HfFePt2 (P4/mmm); r²SCAN; 5d orbital population per Hf atom (occupied states): 3.1; Hf 5d-band center vs. E_F (occupied states): -3.82 eV; 3d orbital population per Fe atom (occupied states): 6.7; Fe 3d-band center vs. E_F (occupied states): -2.79 eV; 5d orbital population per Pt atom (occupied states): 8.9; Pt 5d-band center vs. E_F (occupied states): -4.40 eV